DFT results

CsRbCd2SbAs (P1)
functional: HISS
computed band gap: 0.68 eV